{"formula": "NbPt2 on AlN(0001)", "xc": "r2SCAN", "specific interface energy γi [J/m²]": 2.08}
{"formula": "largely disordered Sc₃Ni on amorphous Al₂O₃, interfacial oxygen 7 nm⁻²", "xc": "r2SCAN", "remark": "a learned potential made the glass", "vacuum WF of the gate electrode with the dielectric removed [eV]": 3.158}
{"formula": "Ir(111)/Nb₂O₅(110)", "xc": "r2SCAN+rVV10", "remark": "this method failed a lab check: a work of adhesion's change between two substrates", "interface separation energy [J/m²]": 1.28, "work of adhesion (limited to the metal's work of cohesion) [J/m²]": 1.28, "wetting angle θ [deg]": 124}
{"formula": "C49-TiSi₂(021)/Si(110) interface with Ge substituted for Si", "case": "sheet concentration of 1.19×10¹⁴ atoms/cm²", "xc": "HSE06", "remark": "the contact is strongly strained; an idealized interface; the same calculation in r2SCAN failed its lab check", "E(Si site, interior of Si) − E(main interface site) [eV]": 0.15, "E_rel (substitutional, Si atomic layer 3, main interface site = 0) [eV]": 0.12, "total energy with the impurity replacing Si in the first atomic layer of Si minus that with it at the main interface site [eV]": 0.00, "impurity energy on the silicon sublattice deep inside C49-TiSi₂, measured from the main interface site [eV]": 0.37}
{"formula": "cubic CdS(110) with a Cd(101̄1) overlayer", "xc": "r2SCAN+rVV10", "remark": "this method failed a lab check: work of separation", "work of separation per unit area [J/m²]": 0.68}
{"formula": "Ba₂ZnBi₂(010)/SrMg₂N₂(101̄1) stack", "xc": "r2SCAN+rVV10 with HSE06 band edges", "valence-band edge of the film above that of the substrate [eV]": 1.14, "conduction-band edge of the film above that of the substrate [eV]": -1.78}
{"formula": "4H-SiC–amorphous In₀.₇Ti₀.₃ON₀.₄₃ interface", "xc": "r2SCAN with hybrid band edges", "remark": "a learned potential made the glass; this method failed a lab check: barrier for electrons", "conduction-band offset ΔEc (insulator relative to the semiconductor) [eV]": -1.673}
{"formula": "WSe₂/MoₓW₁₋ₓSe₂ (x = 0.25) vdW heterojunction", "xc": "HSE06 with r2SCAN's spin-orbit shift", "calculated Eg(bottom layer) [eV]": 1.741, "calculated Eg(top layer) [eV]": 1.720}
{"formula": "Ir(111) on HfO2(001) (baddeleyite structure)", "xc": "r2SCAN+rVV10", "interlayer distance at the interface [angstrom]": 1.96}
{"formula": "TlInSe₂(110) with an YNi₂(100) overlayer", "xc": "r2SCAN+rVV10", "shortest distance across the interface [angstrom]": 2.32, "interface dipole barrier [eV]": -0.88}
{"formula": "substitutional La on the Ni site at the NiSi(100)/Si(111) interface", "case": "sheet concentration of 0.65×10¹⁴ atoms/cm²", "xc": "r2SCAN", "remark": "another sort of site lies lower; an idealized interface; this method failed its lab check", "dopant-induced shift of the electron Schottky barrier [eV]": 0.02}
{"formula": "Pnma SrIn2O4(100) on R-3m Al4C3(0001)", "xc": "r2SCAN+rVV10", "work of separation per unit area [J/m²]": 1.94, "shortest distance across the interface [angstrom]": 1.83, "interface dipole barrier [eV]": 0.66}
{"formula": "Fm-3m NiSi2(111) on P63mc ZnO(0001)A", "xc": "r2SCAN+rVV10", "shortest distance across the interface [angstrom]": 1.66, "interface dipole barrier [eV]": 1.17}
{"formula": "largely disordered Hf₃Ba on amorphous ZrO₂, interfacial oxygen 7 nm⁻²", "xc": "r2SCAN", "remark": "a learned potential made the glass", "vacuum WF of the gate electrode with the dielectric removed [eV]": 2.854}
{"formula": "Os(0001)/SnO₂(100)", "xc": "r2SCAN+rVV10", "remark": "the interface didn't stay intact", "interlayer distance at the interface [angstrom]": 1.21}
{"formula": "Mg₂Sn(111) with a FeNi₃(111) overlayer", "xc": "r2SCAN+rVV10", "shortest distance across the interface [angstrom]": 2.54, "interface dipole barrier [eV]": 2.25}